PBE0-D3(BJ) on a saddle from the learned potential OrbMol-v2 predicts that the gas-phase oxidative addition Cu(hfac) + SiH2Cl2 → CuH(SiHCl2)(hfac) (hfac: hexafluoroacetylacetonate) (remark: not checked against measurements; DFT didn't confirm this saddle) has an electronic energy of the step 2 of 2 transition state on the triplet surface relative to separated reactants of 182.9 kJ mol⁻¹.
optB88-vdW on rev-vdW-DF2 geometries predicts that an ordered monolayer of the phosphonic acid C12H24F3O3P (R-PO(OH)2 → RPO3H* + ½ H2, R = 12,12,12-trifluorododecyl) on pristine Rh(111) (coverage 4.02 molecules nm⁻², 1 per surface cell) (remark: not checked against measurements) has a SAM formation energy per molecule vs the unfunctionalized surface and gas-phase precursor (negative if exothermic) of -3.01 eV.
HSE gives interstitial oxygen close to the interface of o-HfO₂(100) with amorphous SiO₂ (5.6 Å into the orthorhombic HfO2 from interface 2, bonded to 3 Hf + 1 O at charge 0, bonded to 3 Hf at charge -2) (remark: one site in one model; this method missed its lab check) a (0/-2) charge transition level above the VBM of orthorhombic HfO₂ of 2.37 eV, a trap depth ε(0/-2) below the o-HfO₂ CBM of 3.67 eV, an ε(0/-2) − E_VBM, a-SiO₂ of 2.76 eV and a (0/-2) charge transition level below the CBM of amorphous SiO₂ of 4.71 eV.
r²SCAN gives an In atom (bonded to 5 O; to 4 O without the defect; 3.71 Å from the defect) at an O vacancy with one H 2.6 Å away (charge -1; as H on metal; the missing O was bonded to 2 In and 1 Ga; the metals nearest to the vacant site are In at 1.4 Å, In at 1.9 Å, Ga at 2.2 Å, In at 3.4 Å and In at 3.4 Å) in amorphous ternary oxide containing indium and gallium in a mole ratio of 2 to 1 (remark: such values missed their lab check, which had only other elements; a learned potential made the glass; metals trap two of the electrons, and in HSE06 such forms are almost never as stable as charge +1) a ¹¹⁵In quadrupolar coupling constant C_Q of 226 MHz and a η (EFG) of 0.56.